First-principles data

(11-20)-oriented CdHgSTe surface in R3m, #160, film 8.9 angstroms in thickness by HSE06+D3(BJ)-ATM => electron affinity 4.22 eV
MgCdIn4O8 in F-43m, #216, neutral Mg antisite on the In site, supercell of 28 atoms by PBEsol => theoretical widest gap near the Fermi level 1.431 eV, theoretical gap between filled and empty levels 0.000 eV